Compound; Space group; System; Theory; Remark; Result
gas-phase oxidative addition Pt(CH3)2(cod) + HCl → PtH(CH3)2(cod)Cl; -; cod: 1,5-cyclooctadiene; ωB97M-V//ωB97X-D3(BJ); this method missed its lab check on activation energies; H(TS) − H(separated reactants) at 298 K on the singlet (S = 0) surface 100.9 kJ mol⁻¹
C2H4 adsorbed on bare Ru(0001); -; coverage 0.99 per nm², intact; RPBE; the same calculation in r2SCAN+rVV10 missed its lab check; adsorption energy (negative if bound) -0.60 eV
α-cristobalite SiO2(101) with 4.9 single silanols per nm²; -; "gain peak (mostly the C-H stretch of CH bonded to two C and Ru; the higher in wavenumber of 2 such) in the infrared difference spectrum (after less before, reacting groups only, field normal to the surface, 20 cm-1 line width) of the step O-H* + Ru(EtCp)(dmpd) → O-Ru(EtCp)* + Hdmpd (dmpd = 2,4-dimethylpentadienyl), 1.6 nm² cell"; r2SCAN+rVV10; "such values missed their lab check in r2SCAN+rVV10; the product may have lower forms"; harmonic frequency 3211 cm^-1
amorphous In-Zn-O with In:Zn = 1:3; -; O atom (neighbours Zn at 1.96 Å (which has 4 O), Zn at 2.02 Å (4 O), Zn at 2.03 Å (4 O), In at 2.13 Å (5 O)), pristine, quenched model 1, 1 eV broadening, energies calibrated against the measured ZnO peak; LAK with a full core hole on r2SCAN geometries; "such values missed their lab check; a learned potential made the glass"; "O K-edge XANES onset energy at σ = 0.25 Mb 531.53 eV; spectral centroid E_c of the oxygen K-edge absorption in the range 528 to 548 eV 538.69 eV; O K-edge XANES peak energy (peak 1 of 4) 533.3 eV; position of the 2nd of 4 oxygen K-edge absorption peaks 535.9 eV; position of the 3rd of 4 oxygen K-edge X-ray absorption peaks 539.3 eV; energy of the 4th of 4 peaks in the oxygen K-edge X-ray absorption spectrum 545.8 eV"
reaction Mo((CH3)3CN)2Cl2(g) + 5 HCOOH(g) → Mo(s) + 2 CH3CN(g) + 9 HCHO(g) + 2 HCl(g) + H2O(g); -; -; optB88-vdW//rev-vdW-DF2; this method missed its lab check, putting depositions too far uphill; "electronic contribution to the reaction energy 12.46 eV; free energy of reaction, ΔG_r, at 200 °C and a partial pressure of 1 bar for each gas 5.37 eV; free energy of reaction, ΔG_r, at 300 °C and a partial pressure of 1 bar for each gas 4.13 eV; free energy of reaction, ΔG_r, at 400 °C and a partial pressure of 1 bar for each gas 2.89 eV"
glassy InGaZnO4; -; "O atom (neighbours Zn at 1.87 Å (which has 4 O), Zn at 1.92 Å (4 O), Zn at 1.94 Å (4 O), Zn at 2.14 Å (5 O); 2.47 Å from the defect) at interstitial H (charge -1; as H on metal; nearest metals Zn at 1.7 Å, Zn at 1.7 Å, Zn at 2.6 Å, Zn at 2.8 Å and Zn at 3.3 Å)"; r2SCAN ΔSCF; "not checked against measurements; a learned potential made the glass; usually not the lowest form at this charge; includes a lasting rearrangement of the glass; without the cell's charged background, about 0.2 eV higher per unit of positive charge"; O 1s binding energy relative to the average for oxygen in the defect-free film -0.64 eV
interstitial H in amorphous In-Ga-Zn-O with an In:Ga:Zn atomic ratio of 1:1:2; -; mean over sites, E_F = E_c, versus ½H2; DD-PBE0; "a learned potential made the glass; not checked against measurements; some of its traps are shallow in r2SCAN, and may ionise in a larger cell"; energy of formation for charge state -1 0.17 eV
MnP-type NiSi; -; Mo dopant on a Ni site (MoNi); DFT-PBEsol; not checked against measurements; "Ω_rel 8.7 Å³; rate of change of formation energy with (001) in-plane biaxial tensile strain -52 meV/%; strain coefficient of the formation energy for uniaxial stress along [100], tension positive -71 meV/%"
the gas-phase reaction Sb(iPr)3 → SbH(iPr)2 + propene; -; -; CCSD(T)//PBE0-D3(BJ); not checked against measurements; reaction enthalpy at 298 K 93.4 kJ mol⁻¹
a free-standing (101) film of 6 cation layers cut from tetragonal (P42/nmc) HfO2; -; indexed on a 3.6 × 3.6 × 5.2 Å cell, bare, doped with 2 Sm for Hf and 1 O vacancy per 45 Å² cell, dopants in the second cation layer; one-shot HSE06 on r2SCAN+rVV10 orbitals and geometries; "not checked against measurements; the doped film is only metastable"; solution energy (taking up bixbyite Sm2O3 and giving off monoclinic HfO2) -0.719 eV per Sm
SiO2 on the polar faces of 4H-SiC (model 4); -; "C atom (bonded to 1 H at 1.09 Å and 3 Si at 1.86 to 1.88 Å; 0.8 Å into the 4H-SiC from the interface at the C face (000-1) of 4H-SiC) in a stack"; PBEsol ΔSCF on HSE06 geometries; "atoms' shifts narrowly missed their lab check; one small model of the interface"; "carbon 1s binding energy minus its average over the interior of the 4H-SiC 0.22 eV; initial-state C 1s CLS relative to the 4H-SiC interior mean -0.16 eV; final-state contribution to the C 1s core-level shift relative to the mean line inside the 4H-SiC 0.38 eV"
otherwise H-covered Si(110); -; band of the bend of SiH bonded to three Si (4 modes per cell) at the reacting site after the step SiH2Cl2(g) → SiH2Cl* + Cl* (at two bonded surface atoms (bare Ge and bare Ge)), 1.3 nm² cell; DFT-PBEsol; "not checked against measurements; the product may have lower forms; rough, from few k-points"; integrated IR absorption intensity per cell, summed over both in-plane polarisations 930 km/mol
Ni at the Σ5 (310)[001] symmetric tilt grain boundary in fcc Rh; -; substituting for Rh, 4.38 solute atoms per nm²; r2SCAN + Landauer transport; "this method missed its lab check on pure metals' clean boundaries; the functionals differ widely on the added resistance; what a magnetic solute adds depends strongly on the functional; the functionals differ on the solute's moment; may not be converged"; "spin-resolved specific resistance (spin up) 1.15 fΩ m²; RA of the spin-down channel alone 0.997 fΩ m²"
[Co(C2H6O2)(H2O)4]2+ cation in aqueous media; -; "octahedral, quartet, ligand bound by 2 alcohol OH, protonated at coordinated alcohol O ×2; ligand, in any protonation state: ethylene glycol"; ωB97M-V/SMD//B3LYP-D4 with no outer waters; -; "q_IAO(Co) 1.43 e; intrinsic atomic orbital charge on the ethylene glycol ligand 0.18 e; mean IAO charge of the aqua ligands 0.09 e; IAO charge on the most positive H 0.437 e; spin density condensed to the cobalt atom 2.80"
beta-Ga2O3; C2/m; Na on Ga's site, charge -1, spin 1/2, on the Ga site with 6 O at a mean 2.00 Å, about C1 symmetry, nucleus: Ga with 6 O at 1.94 to 2.05 Å, 2.05 Å from the atom with the most spin; PBEsol on HSE06 geometries; -; "⁶⁹Ga quadrupole coupling constant 12.1 MHz; net unpaired spin inside the atomic Voronoi polyhedron -0.004 electrons"
surface-hydroxylated m-HfO2(-111) (2.3 OH_t and 2.3 OH_br per nm²); -; "surface O atom (bonded to 3 Hf, and to Hf of the adsorbate; 1.2 Å below the adsorbate-free surface's top heavy atom) beside the adsorbed product of the step O-Hf(NEtMe)3* + O3 → O-Hf(NEtMe)2(NMeCHMe-OOOH)* (earlier: Hf(NEtMe)4 binds at O-H and loses NEtMe as HNEtMe), coverage = 0.76/nm2"; r2SCAN ΔSCF on r2SCAN+rVV10 geometries; "its lab check passed, but had no case like this; the product may have lower forms"; "O 1s BE (vs. E_vac of the adsorbate-free surface, one-point calibration to experiment) 535.21 eV; O 1s binding energy shift relative to the substrate peak 0.01 eV; O 1s core-level shift excluding final-state screening, relative to the same line of the substrate 0.03 eV; relaxation contribution to the O 1s chemical shift with respect to the substrate peak -0.02 eV"
MoOI3 adsorbed on the Si-terminated Mo3Si(110) surface; -; -; optB88-vdW//rev-vdW-DF2; the same calculation in rev-vdW-DF2 missed its lab check; "adsorption energy E_ads (negative = bound) -4.12 eV; formation energy relative to Mo(s), HI(g), H2O(g) and H2(g) -5.19 eV"
gaseous MoCl4(NH2); -; name: amidotetrachloromolybdenum; ωB97X-D3(BJ); -; maximum bond angle θ(Cl-Mo-N) 116 °
added La atom in a-SiCN:H (H content 39 at.%); -; total cell charge 0, mean over cells of the lowest-energy site; HSE06 on r2SCAN geometries; "not checked against measurements; the glass is a bond-switching model"; solution energy relative to an isolated La atom -3.84 eV
beta-N4Si3; P63/m; Au dopant on a Si site (AuSi); r2SCAN with HSE06 band edges; "spin-orbit coupling matters here, and is left out; less sure for a partly filled d or f shell; an unsure finite-size correction; the host's gap may be too narrow"; "(−3/−2) triple acceptor level above the valence band 3.44 eV; (−3/−2) triple acceptor level below the conduction band 2.33 eV"
bilayer of WSSe (Se-W-S from the bottom) on MoSSe (S-Mo-Se from the bottom) in AbA BaB stacking; -; site order bottom to top, uppercase = anion, coherently strained layers; HSE06 on r2SCAN+rVV10 geometries; not checked against measurements; calculated energy band gap 1.8 eV
cubic diamond (C); -; F substitutional (FC), charge 0, spin 3/2, about C3v symmetry, nucleus: C with 4 C at 1.48 to 1.56 Å, 1.48 Å from the atom with the most spin, mean of 6 alike; DFT-HSE06; "a state with opposed spins is lower; not HSE06's ground state"; "isotropic ¹³C hyperfine coupling constant -9.84 MHz; anisotropic ¹³C HFC A_aniso (A∥ = A_iso + 2A_aniso) 0.49 MHz; net unpaired spin inside the atomic Voronoi polyhedron -0.006 electrons; atomic s spin population ρ_s (PAW sphere) -0.005 electrons; net p-electron spin within the atom's projector augmented-wave sphere -0.019 electrons"
(Ca, Zr)-codoped w-GaN with Ca on 16.7% and Zr on 16.7% of cation sites; -; fully relaxed, single Ga32Ca8Zr8N48 SQS, single domain; DFT-HSE06; not checked against measurements; "stiffness tensor element c11 247 GPa; stiffness tensor element c12 122 GPa; stiffness tensor element c13 108 GPa; stiffness tensor element c33 218 GPa; stiffness tensor element c44 68 GPa"
pair of neutral Y and Ba atoms in vacuum; -; μ < 0 if Ba is δ−, lowest-energy electronic solution found; scalar-relativistic r2SCAN; -; "dipole moment at a separation of 2.4 Å 4.28 D; dipole moment at a separation of 2.6 Å 4.36 D; dipole moment at a separation of 2.8 Å 4.72 D"
gas-phase dissociative electron attachment e⁻ + tBuBr → CH3CBrCH3⁻ + CH3; -; parent molecule: tert-butyl bromide; r2SCAN-D4//ωB97X-D3(BJ); not checked against measurements; thermodynamic threshold (T = 0 K) 2.77 eV
4H-CSi; P63mc; Zn dopant on a Si site (ZnSi), 4H polytype, charge +1, spin 3/2, on the hexagonal site of Si, about C3v symmetry, nucleus: C with 3 Si at 1.87 Å and 1 Zn at 2.08 Å, with the most spin, mean of 4 alike; DFT-HSE06; -; "smallest-magnitude principal value of the ¹³C hyperfine tensor -0.75 MHz; middle principal component of the carbon-13 HFC tensor (ordered by magnitude) -1.01 MHz; largest-magnitude principal value of the ¹³C hyperfine tensor 36.5 MHz; core-polarization contribution to the ¹³C isotropic hyperfine coupling constant -16.5 MHz"
R-type 2L-WS2 in a sliding-induced stacking transition from AbA BcB to AbA CaC; -; in-plane lattice strained +2% along both axes, site letters run upward, cations lowercase and anions uppercase; DFT (LDA); the same calculation in r2SCAN+rVV10 missed its lab check; shear soliton width (Frenkel-Kontorova model) 3.65 nm
B2Mo3; P4/mbm; r²SCAN geometry; PBEsol + Boltzmann transport with a constant relaxation time; the same calculation in r2SCAN missed its lab check on Hall coefficients for a constant mean free path; "low-field ordinary Hall constant at 295 K for a field applied along the a direction (positive if hole-like) -1.52 ×10⁻¹⁰ m³/C; normal Hall coefficient at 295 K in a weak magnetic field parallel to c (negative for n-type conduction) -2.18 ×10⁻¹⁰ m³/C; orientation-averaged normal Hall coefficient at 295 K (low field, negative for n-type conduction) -1.74 ×10⁻¹⁰ m³/C"
aqueous [MoO3(C3H4O3)]²⁻; -; "distorted trigonal bipyramidal, singlet, ligand bound by 1 alcohol O and 1 carboxyl O; ligand, in any protonation state: L-lactate"; ωB97M-V/SMD//B3LYP-D4 with no outer waters; -; "ε_HOMO -9.454 eV; ε_LUMO (orbital may be diffuse) 1.000 eV; continuum solvation free energy ΔG_solv -831.3 kJ mol⁻¹; dipole moment in the center-of-mass frame 6.80 D"
amorphous In-Ga-Zn-O (In:Ga:Zn = 4:2:3); -; "Zn atom (bonded to 5 O; 3.40 Å from the defect) at an O vacancy (charge +2; the missing O was bonded to 2 In and 1 Ga; nearest metals In at 2.3 Å, In at 2.3 Å, Ga at 2.4 Å, Zn at 2.6 Å and Zn at 3.4 Å)"; DFT-r2SCAN; "not checked against measurements; a learned potential made the glass; without the cell's charged background, about 0.2 eV higher per unit of positive charge; with the core hole its sign may differ"; "initial-state Zn 1s core-level binding energy shift relative to the Zn average in the defect-free film 0.00 eV; Zn 1s binding energy shift in the initial-state approximation, relative to the same atom without the defect 0.08 eV"
the reaction Al(CH3CH(CH2)CH3)* → Al* + CH3CH(CH2)CH3* on Al/Ni-terminated NiAl(110); -; -; rev-vdW-DF2; this method puts whole depositions too far uphill; reaction energy for separately adsorbed reactants and products 1.25 eV
borophosphosilicate glass with three B and two P to 14 Si (modelled as Si28B6P4O75); -; one triplet O2 molecule, at one cell's lowest site, centred 3.11 Å from the nearest atom of the undisturbed glass, closest contact O to O 3.05 Å; PBE0-D3(BJ) on r2SCAN+rVV10 geometries; "not checked against measurements; the glass is a bond-switching model; the search can miss sites where the gas takes an electron or reacts"; insertion energy (from the gas phase, negative when bound) -0.22 eV